Computed values

gaseous Ga(OH2), name: aquagallium by ωB97X-D3(BJ) -> harmonic vibrational frequency of mode 1 of 6 (ascending order) 163 1/cm, harmonic vibrational frequency of mode 2 of 6 (ascending order) 222 1/cm, harmonic vibrational frequency of mode 3 of 6 (ascending order) 246 1/cm, harmonic vibrational frequency of mode 4 of 6 (ascending order) 1607 1/cm, harmonic vibrational frequency of mode 5 of 6 (ascending order) 3833 1/cm, harmonic vibrational frequency of mode 6 of 6 (ascending order) 3942 1/cm
Si(111), with one H on each top Si atom, band of the Si-H stretch of SiH bonded to three Si (the lower in wavenumber of 2 such; one mode per cell) at the reacting site after the step Si-H* + SiMe3(NMe2) → Si-SiMe3* + HNMe2, 1.2 nm² cell by PBEsol (remark: the product may have lower forms) -> harmonic frequency 2070 1/cm
a-SiO2 (4.1 OH/nm²), band of the symmetric C-H stretch of CH3 bonded to O (2 modes per cell) at the reacting site after the step O-H* + SiPh(OMe)3 → O-SiPh(OMe)2* + MeOH, 1.5 nm² per periodic cell by r2SCAN+rVV10 (remark: such values missed their lab check in r2SCAN+rVV10; one small patch, and a learned potential made the glass; the product may have lower forms) -> intensity-weighted centroid of the harmonic frequencies 2998 1/cm, anharmonic wavenumber ν̃_anh (Morse approximation) 2866 1/cm, harmonic freq. (deuterated, H → D) 2148 1/cm
α-alumina, carbon-hafnium pair (C_O–Hf_Al), charge -1, C1 symmetry, local vibrational mode: the highest of 2 by RPBE at r2SCAN's lattice (remark: its lab check passed, but had no case like this) -> harmonic vibrational frequency 1051 1/cm
m-hafnium oxide, indium-sulfur pair (In_Hf–S_O), charge +3, at a 4-fold site of O, C1 symmetry, local vibrational mode: the highest of 2, mainly a stretch of O-S by RPBE at r2SCAN's lattice (remark: its lab check passed, but had no case like this; may lie within the host's longitudinal optical band) -> harmonic vibrational frequency 836 1/cm
4H-silicon carbide, arsenic-hydrogen pair (As_Si–H_i), 4H polytype, charge 0, Cs symmetry, local vibrational mode: the 2nd highest of 3 by PBEsol at r2SCAN's lattice -> harmonic vibrational frequency 1425 1/cm
zinc-blende aluminum arsenide [F-43m, cubic], hydrogen at an interstitial site (H_i), charge -1, C2v symmetry, local vibrational mode: the 2nd highest of 4 by PBEsol at r2SCAN's lattice (remark: the cell may be too small) -> harmonic mode frequency ω (64-site supercell, Brillouin zone sampled at one point) 908 1/cm
β-Si3N4(0001) (NH2: 6.0 nm⁻², NH: 6.0 nm⁻²), band of the Si-N stretch of NH2 bonded to Si (mixed with the motion of the slab's own bonds; 3 modes per cell) at the reacting site after the step N-H* + MoF6 → N-MoF5* + HF, 1.5 nm² per periodic cell by PBEsol (remark: such values missed their lab check in r2SCAN+rVV10; the product may have lower forms) -> intensity-weighted centroid of the harmonic frequencies 842 1/cm
Ge(100)-(2×1) with coadsorbed OH and H (one pair per dimer, all OH along one edge of the dimer row), band of the C-C stretch of CH3 bonded to C (mixed with the N-C stretch of CH3 bonded to N; rock of CH3 bonded to C; the lower in wavenumber of 2 such; one mode per cell) at the reacting site after the step O-H* + Hf(NEtMe)4 → O-Hf(NEtMe)3* + HNEtMe, 1.3 nm² per periodic cell by r2SCAN+rVV10 (remark: the product may have lower forms) -> harmonic frequency 1002 1/cm
wurtzite GaN [P63mc], interstitial F next to interstitial H, charge 0, Cs symmetry, local vibrational mode: the 3rd highest of 8, a bend or wag of H across its bond to N by HSE06 at r2SCAN's lattice (remark: may lie within the host's longitudinal optical band) -> harmonic vibrational frequency 797 1/cm
clean Si0.25Ge0.75(001)-2×1, band of the symmetric Ge-H stretch of GeH3 bonded to Si (one mode per cell) at the reacting site after the step GeH4(g) → GeH3* + H* (at the two atoms of one dimer (bare Si and bare Si)), 2.5 nm² cell by r2SCAN+rVV10 (remark: the product may have lower forms) -> harmonic frequency 2112 1/cm, anharmonic wavenumber ν̃_anh (Morse approximation) 2033 1/cm, harmonic freq. (deuterated, H → D) 1498 1/cm